First-principles data

the aqueous cleavage of the Si-O bond of Si(OH)F2-OH by H2PO4⁻, 3 further explicit waters, etchant at 1 mol/L, associative path by r2SCAN-D4/SMD//B3LYP-D4 (remark: this method missed its lab check) → ΔG(separated reactants → reactant complex) at 25 °C -19.4 kJ/mol, first transition-state free energy referenced to the reactants at infinite separation (silicon–oxygen bond formation, 25 °C) 3.1 kJ/mol, free energy of intermediate 1 (adduct) at 25 °C with respect to the separated reactants -10.7 kJ/mol, TS2 free energy referenced to the free reactants (H-transfer step, T = 25 °C) 10.3 kJ/mol, G_rel of intermediate 2 (adduct, 25 °C, reference: reactants at infinite separation) 13.3 kJ/mol, Gibbs free energy of TS3 (Si-O bond cleavage) relative to the separated reactants at 25 °C 22.7 kJ/mol
oxidation of Si(SiH3)2(OH)-H at its Si-H bond by CH3C(O)OOH with added HF in aqueous solution (cluster model of Si), 3 additional explicit water molecules, 1 M preassociated etchant, stepwise oxidation by r2SCAN-D4/SMD//B3LYP-D4 (remark: this method missed its lab check) → ΔG(separated reactants → reactant complex) at 25 °C 12.1 kJ/mol, free energy of intermediate 1 (adduct) at 25 °C with respect to the separated reactants 50.6 kJ/mol, Gibbs free energy of TS2 (4 H transfers) relative to the separated reactants at 25 °C 52.9 kJ/mol, G_rel of intermediate 2 (adduct, 25 °C, reference: reactants at infinite separation) 39.9 kJ/mol, Gibbs energy of the third transition state relative to the separated reactants (H-O forms, Si-H breaks, O-O breaks and 3 H transfers, 25 °C) 58.2 kJ/mol, ΔG of the product complex vs. separated reactants (25 °C) -422.7 kJ/mol
aqueous Si–Cl bond cleavage in Si(OH)3-Cl by H2O with the assistance of HF, extra explicit H2O: 3, etchant: 1 mol/L, pathway: direct, no adduct by ωB97M-V/C-PCM//B3LYP-D4 (remark: this method missed its lab check) → ΔG(separated reactants → reactant complex) at 25 °C 21.4 kJ/mol
aqueous cleavage of the Si-P bond of Si(OH)3-PH2 (a cluster model of phosphorus-doped silicon) by HF, with 3 extra explicit water molecules and 1 M etchant, via an associative route by ωB97M-V/SMD//B3LYP-D4 (remark: this method missed its lab check) → ΔG(separated reactants → reactant complex) at 25 °C 19.6 kJ/mol, ΔG_TS1 vs. isolated reactants (Si–F bond making plus 2 H transfers, T = 25 °C) 60.7 kJ/mol, ΔG(INT) vs. separated reactants (adduct, 25 °C) 38.0 kJ/mol, ΔG‡ of the second TS (Si–P scission with H transfer, 25 °C) measured from the separated reactants 55.4 kJ/mol, ΔG of the product complex vs. separated reactants (25 °C) -91.0 kJ/mol
Si–O bond-breaking step in the wet etching of SiO2 (modeled by the Si(OH)F2-OSi(OH)3 cluster) by aqueous HF with HCl, reactants plus 3 explicit H2O, preformed etchant complex conc. 1 M, associative mechanism by ωB97M-V/C-PCM//B3LYP-D4 (remark: this method missed its lab check) → ΔG(separated reactants → reactant complex) at 25 °C 21.0 kJ/mol, first transition-state free energy referenced to the reactants at infinite separation (silicon–fluorine bond formation, 25 °C) 36.1 kJ/mol, free energy of intermediate 1 (adduct) at 25 °C with respect to the separated reactants 18.7 kJ/mol, TS2 free energy referenced to the free reactants (H-transfer step, T = 25 °C) 29.8 kJ/mol, G_rel of intermediate 2 (adduct, 25 °C, reference: reactants at infinite separation) 28.4 kJ/mol, Gibbs free energy of TS3 (Si-O bond cleavage) relative to the separated reactants at 25 °C 32.6 kJ/mol
the aqueous oxidation of the Si-Si bond of Si(OH)F-Si on an edge of a ten-atom cage cut from silicon and capped with H, as on a (100) face (a cluster model of silicon) by H2O2 with HCl, 3 further explicit waters, etchant at 1 mol/L, its parts already together, multistep oxidation by r2SCAN-D4/SMD//B3LYP-D4 (remark: this method missed its lab check) → ΔG(separated reactants → reactant complex) at 25 °C 11.0 kJ/mol, ΔG(INT) vs. separated reactants (adduct, 25 °C) 48.8 kJ/mol, Gibbs free energy of TS2 (Si–O bond formation, Si–Si and O–O bond cleavage, 2 H transfers) relative to the separated reactants at 25 °C 38.5 kJ/mol, ΔG of the product complex vs. separated reactants (25 °C) -510.5 kJ/mol
Sc-O bond breaking by HF2⁻(aq) in Sc2O3 modeled as a Sc(OH)2(H2O)-OSc(OH)2(H2O) cluster, 3 extra explicit H2O, [etchant] = 1 M, incoming ligand coordinates to the metal first by LC-ωPBE-D3(BJ)/SMD//B3LYP-D4 (remark: this method missed its lab check; includes the metal's uptake of water; the metal may hold too few waters; forms with a further bridge, which can be much lower, were left out) → ΔG(separated reactants → reactant complex) at 25 °C -69.6 kJ/mol, first transition-state free energy referenced to the reactants at infinite separation (scandium–fluorine bond formation, 25 °C) -37.9 kJ/mol, Gibbs free energy of TS2 (Sc–F bond formation) relative to the separated reactants at 25 °C -70.8 kJ/mol, Gibbs free energy of TS3 (Sc-O bond cleavage) relative to the separated reactants at 25 °C -80.7 kJ/mol
aqueous oxidation of the Si-Si bond of SiF3-SiH2PH2 (a cluster model of phosphorus-doped silicon) by HO2⁻, extra explicit H2O: 3, etchant: 1 mol/L, reaction type: multistep oxidation by LC-ωPBE-D3(BJ)/SMD//B3LYP-D4 (remark: this method missed its lab check) → ΔG(separated reactants → reactant complex) at 25 °C 18.3 kJ/mol, ΔG(INT) vs. separated reactants (adduct, 25 °C) -53.9 kJ/mol, Gibbs energy of the second transition state relative to the separated reactants (2 Si-O bonds form, Si-Si breaks, O-O breaks and H transfer, 25 °C) -2.8 kJ/mol, ΔG of the product complex vs. separated reactants (25 °C) -601.2 kJ/mol
the aqueous cleavage of the Si-O bond of Si(OH)3-OH by H3PO4, 6 further explicit waters, etchant at 1 mol/L, associative path by LC-ωPBE-D3(BJ)/SMD//B3LYP-D4 (remark: this method missed its lab check) → ΔG(separated reactants → reactant complex) at 25 °C 25.9 kJ/mol, first transition-state free energy referenced to the reactants at infinite separation (silicon–oxygen bond formation, 25 °C) 65.4 kJ/mol, free energy of intermediate 1 (adduct) at 25 °C with respect to the separated reactants 55.4 kJ/mol, TS2 free energy referenced to the free reactants (H-transfer step, T = 25 °C) 61.8 kJ/mol, G_rel of intermediate 2 (adduct, 25 °C, reference: reactants at infinite separation) 53.3 kJ/mol, Gibbs free energy of TS3 (Si-O bond cleavage) relative to the separated reactants at 25 °C 65.6 kJ/mol
aqueous acid attack by H3O⁺ on cluster-modeled SiGe (Ge(SiH3)3-OH) with hydrolytic Ge-O bond rupture, with 3 extra explicit water molecules and 1 M etchant, via an associative route by LC-ωPBE-D3(BJ)/SMD//B3LYP-D4 (remark: this method missed its lab check) → ΔG(separated reactants → reactant complex) at 25 °C 22.1 kJ/mol, free energy of TS1 (Ge–O formation with H transfer) relative to the isolated reactants at 25 °C 36.1 kJ/mol, ΔG‡ of the second TS (Ge–O scission with H transfer, 25 °C) measured from the separated reactants 31.7 kJ/mol, ΔG of the product complex vs. separated reactants (25 °C) 20.2 kJ/mol
NH3-mediated Si–Ge bond hydrolysis in SiH(GeH3)(OH)–GeH3 (SiGe cluster model) in water, with 3 extra explicit water molecules and 1 M etchant, via an associative route by ωB97M-V/C-PCM//B3LYP-D4 (remark: this method missed its lab check) → ΔG(separated reactants → reactant complex) at 25 °C 18.4 kJ/mol, free energy of TS1 (Si–O formation with H transfer) relative to the isolated reactants at 25 °C 47.9 kJ/mol, free energy of intermediate 1 (adduct) at 25 °C with respect to the separated reactants 39.2 kJ/mol, ΔG(separated reactants → Int2) at 25 °C, with the bond cleaved and a new substituent on the central atom 11.6 kJ/mol, ΔG(separated reactants → H-transfer TS3) at 25 °C 25.4 kJ/mol, ΔG of the product complex vs. separated reactants (25 °C) -56.4 kJ/mol
the aqueous oxidation of the Ge-Si bond of GeH(SiH3)2-SiH3 (a cluster model of SiGe) by H2O2 with NH3, 3 further explicit waters, etchant at 1 mol/L, its parts already together, multistep oxidation by r2SCAN-D4/SMD//B3LYP-D4 (remark: this method missed its lab check) → ΔG(separated reactants → reactant complex) at 25 °C 33.0 kJ/mol, first transition-state free energy referenced to the reactants at infinite separation (silicon–oxygen bond formation, 25 °C) 56.4 kJ/mol, ΔG(INT) vs. separated reactants (bond intact, 25 °C) 48.0 kJ/mol, Gibbs energy of the second transition state relative to the separated reactants (Ge-O forms, Ge-Si breaks, O-O breaks and 2 H transfers, 25 °C) 48.1 kJ/mol, ΔG of the product complex vs. separated reactants (25 °C) -380.7 kJ/mol